{"formula": "aqueous In(OH)2(H2O)-OIn(OH)2(H2O) + H2PO4⁻ reaction (In–O cleavage, In2O3 cluster model)", "case": "3 further explicit waters, etchant at 1 mol/L, a path on which the metal first binds the new group", "xc": "LC-ωPBE-D3(BJ)/SMD//B3LYP-D4", "remark": "this method missed its lab check; includes the metal's uptake of water; the metal may hold too few waters; forms with a further bridge, which can be much lower, were left out", "Gibbs energy of the reactant complex relative to the separated reactants (25 °C) [kJ/mol]": -43.8, "Gibbs energy of the first transition state relative to the separated reactants (In-O forms, 25 °C) [kJ/mol]": -31.2, "Gibbs energy of the first intermediate relative to the separated reactants (with the bond whole and a new group other than water on the metal, 25 °C) [kJ/mol]": -88.9, "Gibbs energy of the second transition state relative to the separated reactants (In-O forms and H transfer, 25 °C) [kJ/mol]": -84.8, "Gibbs energy of the second intermediate relative to the separated reactants (with the bond whole and a new group other than water on the metal, 25 °C) [kJ/mol]": -86.8, "Gibbs energy of the third transition state relative to the separated reactants (In-O breaks, 25 °C) [kJ/mol]": -42.5}
{"formula": "CH2C(C)O* on Rh(111)", "xc": "RPBE//rev-vdW-DF2", "remark": "the same calculation in rev-vdW-DF2 missed its lab check", "formation energy (against CH4(g), H2O(g) and H2(g)) [eV]": 5.17}
{"formula": "initially bare InP(110), after adsorbing 10.9 H per nm²", "case": "1.47 nm² cell", "xc": "r²SCAN+rVV10", "remark": "a rebuilt layer, which a real surface needn't reach; this method missed its lab check on level shifts", "shift of the vacuum level from the unmodified surface (against the potential deep in the slab) [eV]": 0.19}
{"formula": "Zn-O cleavage step in wet etching of In, Ga, Zn or Sn oxide (e.g. IGZO or ITO) with aqueous HF (cluster model Zn(OH)(H2O)2-OZn(OH)(H2O)2)", "case": "3 further explicit waters, etchant at 1 mol/L, a path on which the metal first binds the new group", "xc": "LC-ωPBE-D3(BJ)/SMD//B3LYP-D4", "remark": "this method missed its lab check; the change with temperature is unreliable; the metal has fewer neighbors than in many solids, so may react far more easily than its film; the metal may hold too few waters; ωB97M-V's barriers on metals are below measured ones; forms with a further bridge, which can be much lower, were left out", "log10 of the Eyring rate per bond in s⁻¹ (80 °C, 1 mol/L of etchant)": 6.9}
{"formula": "a-In–Ga–Zn–O with cation ratio In:Ga:Zn = 1:3:2", "case": "O atom (bonded to 2 Ga and 1 Zn at 1.84 to 1.91 Å), defect-free, quenched sample 3", "xc": "LAK on r²SCAN geometries", "remark": "such values missed their lab check; a learned potential made the glass", "quadrupole coupling C_Q of ¹⁷O [MHz]": 5.24}
{"formula": "tetragonal yttrium dicarbide", "sg": "No. 139", "case": "averaged over orientations, single crystal with fully diffuse surfaces", "xc": "r²SCAN + a Boltzmann size-effect model", "remark": "not checked against measurements; its bulk resistivity comes from a calculation that missed its lab check", "thin-film resistivity at 295 K (5 nm thick) [μΩ cm]": 25.6, "thin-film resistivity at 295 K (10 nm thick) [μΩ cm]": 20.3, "thin-film resistivity at 295 K (20 nm thick) [μΩ cm]": 17.5, "thin-film resistivity at 295 K (50 nm thick) [μΩ cm]": 15.9}
{"formula": "bare Ru(0001)", "case": "surface Ru atom (bonded to 9 Ru, and to O and C of the adsorbate; level with the adsorbate-free surface's top heavy atom; one of 2 alike) beside intact adsorbed CO2, coverage 0.99 per nm²", "xc": "r²SCAN ΔSCF on r²SCAN+rVV10 geometries", "core-level Ru 3d5/2 binding energy (from the Fermi level, calibrated to one measured line) [eV]": 279.87, "core-level Ru 3d5/2 binding-energy shift (relative to the substrate's own line) [eV]": -0.12, "initial-state part of the Ru 3d5/2 shift (relative to the substrate's own line) [eV]": -0.06, "final-state (screening) part of the Ru 3d5/2 shift (relative to the substrate's own line) [eV]": -0.06}
{"formula": "zinc-blende SiGe", "sg": "F-43m", "case": "vacancy of Si next to interstitial F, an ordered alloy, net spin 1 μB at charge 0 and 2 μB at charge -1", "xc": "HISS", "remark": "the same atoms are lower as another defect; the spin is unsure; such values missed their lab check", "vertical emission energy if radiative (electron capture at charge 0) [eV]": 0.29, "vertical photoionization energy (electron release from charge -1) [eV]": 0.70, "vertical emission energy if radiative (hole capture at charge -1) [eV]": 0.65, "vertical photoionization energy (hole release from charge 0) [eV]": 1.06}
{"formula": "gas-phase reaction Ti(N(CH3)2)3Cp → Ti(N(CH3)2)2Cp + N(CH3)2", "xc": "a collision-limit estimate on CCSD(T)//PBE0-D3(BJ) with Lindemann falloff", "remark": "not checked against measurements", "log10 of an upper bound on the rate constant in s⁻¹ (300 °C, in 100 Pa of N2)": -6.8}
{"formula": "B2H6 adsorbed on the hydroxylated (10-10) surface of wurtzite ZnO carrying 3.0 terminal OH, 3.0 bridging OH and 3.0 H2O per nm²", "case": "coverage 0.75 per nm², intact", "xc": "ωB97M-V//r²SCAN+rVV10", "remark": "not checked against measurements; at best metastable, as a reacted form is lower in r2SCAN+rVV10", "adsorption energy (negative if bound) [eV]": -0.36}
{"formula": "W", "sg": "Im-3m", "case": "Ta on W's site at the top of the slip by 1/2[1-11] on (110)", "xc": "r2SCAN meta-GGA", "Bader charge of Ta (on the site nearest the fault plane) [e]": 0.79, "distance from Ta to its nearest atom (on the site nearest the fault plane) [Å]": 2.766, "Bader charge of Ta (far from the fault) [e]": 0.81, "distance from Ta to its nearest atom (far from the fault) [Å]": 2.762, "relaxation volume (far from the fault) [Å³]": 1.6}
{"formula": "a-SiO2 surface at a coverage of 4.1 OH/nm²", "case": "band of the symmetric Si-C stretch of CH3 bonded to Si (mixed with the motion of the slab's own bonds; one mode per cell) at the reacting site after the step O-H* + SiMe3(OEt) → O-SiMe3* + EtOH, 1.5 nm² cell", "xc": "DFT (PBEsol)", "remark": "not checked against measurements; one small patch, and a learned potential made the glass; the product may have lower forms; less sure, as it couples to atoms that were held", "infrared intensity (per cell, field normal to the surface) [km/mol]": 5.2}
{"formula": "gas-phase electron–GeH2I collision process yielding the GeHI⁺ fragment ion, a neutral H atom and 2 free electrons", "xc": "r²SCAN-D4//ωB97X-D3(BJ)", "remark": "not checked against measurements", "thermochemical threshold energy at 0 K [eV]": 10.85}
{"formula": "bare (100)-oriented TiN surface", "case": "ordered monolayer of the phosphonic acid C12H27O3P (R-PO(OH)2 → RPO3H* + ½ H2, R = dodecyl), 4.48 molecules per nm², 2 per cell", "xc": "rev-vdW-DF2", "remark": "this kind of calculation missed its lab check; such changes were mostly too negative", "change in work function on coating [eV]": 0.39}
{"formula": "CH3F adsorbed on the hydroxylated monoclinic HfO2 (-111) surface (2.3 terminal OH/nm² and 2.3 bridging OH/nm²)", "case": "coverage 0.76 per nm², intact", "xc": "r²SCAN+rVV10", "net Bader charge on the adsorbate [e]": 0.00, "vacuum level shift on adsorption [eV]": -0.36}
{"formula": "am-InGaZnO4", "case": "Zn atom (bonded to 4 O; 3.38 Å from the defect) at interstitial H (charge -1; as a hydroxyl; nearest metals In at 2.5 Å, In at 2.5 Å, In at 2.6 Å, Zn at 2.9 Å and Ga at 3.1 Å)", "xc": "r2SCAN meta-GGA", "remark": "not checked against measurements; a learned potential made the glass; metals trap two of the electrons, and in HSE06 such forms are almost never as stable as charge +1; includes a lasting rearrangement of the glass; without the cell's charged background, about 0.2 eV higher per unit of positive charge; with the core hole its sign may differ", "initial-state Zn 1s binding-energy shift (relative to its element's mean in the defect-free film) [eV]": 0.03, "initial-state Zn 1s binding-energy shift (relative to the same atom without the defect) [eV]": 0.13}